DFT results

| Compound | Case | Method | Remark | Etch product desorption energy [eV] |
|---|---|---|---|---|
| bare CoO(100) | reaction CoCl2(py)2* + 2 H* (on O) → Co vacancy holding 2 H + CoCl2(py)2(g) (py = pyridine) at a top Co atom (originally bonded to 5 O), 1.42 nm² cell | HSE06-D3(BJ)//r²SCAN+rVV10 | not checked against measurements; a state may be metastable; a structure isn't fully relaxed | 2.61 |
| α-AlF3(01-12) at its fivefold-coordinated site | reaction Al(NMe3)* + 3 F* → Al vacancy + AlF3(NMe3)(g) at a top Al atom (originally bonded to 5 F), 1.92 nm² cell | HSE06-D3(BJ)//r²SCAN+rVV10 | not checked against measurements | 4.94 |
| F-covered bixbyite Y2O3(111) with 3.1 F atoms per nm² | reaction Y(TMEDA)* + 3 F* → Y vacancy + YF3(TMEDA)(g) (TMEDA = tetramethylethylenediamine) at a top Y atom (originally bonded to 3 O and 3 F), 1.94 nm² cell | ωB97M-V//r²SCAN+rVV10 | not checked against measurements | 7.90 |
| fivefold site on the (01-12) surface of GaF3 | reaction Ga(NH2)3* → Ga vacancy + Ga(NH2)3(g) at a top Ga atom (originally bonded to 5 F), 2.01 nm² cell | RPBE//r²SCAN+rVV10 | not checked against measurements | 3.22 |
| fluorinated (-111) surface of monoclinic ZrO2 with 18.0 F atoms per nm² | reaction Zr(tfac)4* → Zr vacancy + Zr(tfac)4(g) (tfac = trifluoroacetylacetonate) at a top Zr atom (originally bonded to 6 F; already out on the surface, 6.4 Å from its lattice site), in a rebuilt form of the surface, 1.33 nm² cell | r²SCAN+rVV10 | not checked against measurements; a state may be metastable; crowded by its periodic images; includes a rearrangement of the surface; the surface has many rebuilt forms, and lower ones may exist; the surface is metastable, as it has a lower form | 3.24 |
| amorphous SiO2 with 1.4 free OH per nm² | reaction Si(OiPr)4* + 4 H* (on O) → Si vacancy holding 4 H + Si(OiPr)4(g) at a top Si atom (originally bonded to 4 O), 1.45 nm² cell | r²SCAN+rVV10 | not checked against measurements; a state may be metastable; another Si also takes a fifth neighbour, which the equation doesn't show; one patch of a glass that a learned potential made; the site is in a strained three-membered ring; the surface is metastable, as it has a lower form | 1.27 |
| clean h-La2O3(0001) | reaction La(CH3COO)3* + 3 H* (on O) → La vacancy holding 3 H + La(CH3COO)3(g) at a top La atom (originally bonded to 6 O), 1.20 nm² cell | RPBE//r²SCAN+rVV10 | not checked against measurements; a state may be metastable | 1.13 |
| clean SnO2(110) (rutile) | reaction Sn(tfac)4* + 4 H* (on O) → Sn vacancy holding 4 H + Sn(tfac)4(g) (tfac = trifluoroacetylacetonate) at a top Sn atom (originally bonded to 5 O), 1.29 nm² cell | HSE06-D3(BJ)//r²SCAN+rVV10 | not checked against measurements; a state may be metastable; crowded by its periodic images; sensitive to the slab's thickness | 3.42 |
| (110) facet of NiF2 | reaction Ni(hfac)2* → Ni vacancy + Ni(hfac)2(g) at a top Ni atom (originally bonded to 5 F), 1.20 nm² cell | HSE06-D3(BJ)//r²SCAN+rVV10 | not checked against measurements; a structure isn't fully relaxed; another spin state is close in energy; crowded by its periodic images | 3.32 |
| fivefold site on the (100) surface of ScF3 | reaction Sc(tfac)3* → Sc vacancy + Sc(tfac)3(g) (tfac = trifluoroacetylacetonate) at a top Sc atom (originally bonded to 5 F), 1.62 nm² cell | ωB97M-V//r²SCAN+rVV10 | not checked against measurements; a state may be metastable; crowded by its periodic images; includes a rearrangement of the surface; the vacancy's form may be peculiar to r2SCAN+rVV10 | 3.23 |
| amorphous HfOF2 | reaction Hf(PMe3)2* + 4 F* → Hf vacancy + HfF4(PMe3)2(g) at a top Hf atom (originally bonded to 6 F), 1.39 nm² cell | rev-vdW-DF2//r²SCAN+rVV10 | not checked against measurements; a state may be metastable; one site of one small amorphous model | 2.72 |
| fluorinated β-Ga2O3(010), with 11.6 F per nm² | reaction Ga(THF)2* + 3 F* → Ga vacancy + GaF3(THF)2(g) at a top Ga atom (originally bonded to 3 F and 2 O), 1.37 nm² cell | r²SCAN+rVV10 | not checked against measurements; a state may be metastable; the surface is metastable, as it has a lower form | 4.62 |
| (110) facet of CuCl | reaction Cu(py)2* + Cl* → Cu vacancy + CuCl(py)2(g) (py = pyridine) at a top Cu atom (originally bonded to 3 Cl), 1.60 nm² cell | r²SCAN+rVV10 | not checked against measurements; the whole slab distorted, so it may not be the real surface | 2.48 |
| fluorinated bixbyite In2O3(111), with 3.4 F per nm² | reaction InI3* → In vacancy + InI3(g) at a top In atom (originally bonded to 3 O and 3 F), 1.78 nm² cell | ωB97M-V//r²SCAN+rVV10 | not checked against measurements; a state may be metastable | 5.24 |
| fluorinated α-Al2O3 (0001) surface with an F coverage of 10.2 nm⁻² | reaction AlI* + 2 F* → Al vacancy + AlF2I(g) at a top Al atom (originally bonded to 3 F and 3 O), in a rebuilt form of the surface, 1.37 nm² cell | RPBE//r²SCAN+rVV10 | not checked against measurements; the surface has many rebuilt forms, and lower ones may exist | 2.95 |
| (111) facet of CaF2 | reaction CaH* + F* → Ca vacancy + CaHF(g) at a top Ca atom (originally bonded to 7 F), 1.52 nm² cell | ωB97M-V//r²SCAN+rVV10 | not checked against measurements | 6.35 |
| (001) facet of CuCl2 | reaction Cu(PF3)2* + 2 Cl* → Cu vacancy + CuCl2(PF3)2(g) at a top Cu atom (originally bonded to 4 Cl), 1.67 nm² cell | HSE06-D3(BJ)//r²SCAN+rVV10 | not checked against measurements; a lower magnetic state may exist; an electron also moves, which the equation doesn't show; another spin state is close in energy; its electronic state is in doubt | 1.29 |
| β-ZrF4(100) with one ZrF4 adunit | reaction Zr(NMe3)* + 4 F* → ZrF4(NMe3)(g) at the added Zr atom (originally bonded to 6 F), 1.54 nm² cell | rev-vdW-DF2//r²SCAN+rVV10 | not checked against measurements | 1.64 |
| (110) facet of MgF2 | reaction Mg(THF)* + 2 F* → Mg vacancy + MgF2(THF)(g) at a top Mg atom (originally bonded to 5 F), 1.58 nm² cell | RPBE//r²SCAN+rVV10 | not checked against measurements | 3.86 |
| MnCl2(10-14) | reaction Mn(OCH3)2* → Mn vacancy + Mn(OCH3)2(g) at a top Mn atom (originally bonded to 5 Cl), 1.58 nm² cell | rev-vdW-DF2//r²SCAN+rVV10 | not checked against measurements | 2.95 |
| Fe(110) with an adatom | reaction Fe(CH3COO)* → Fe(CH3COO)(g) at the added Fe atom (originally bonded to 4 Fe), 1.44 nm² cell | rev-vdW-DF2//r²SCAN+rVV10 | not checked against measurements; a state may be metastable | 4.67 |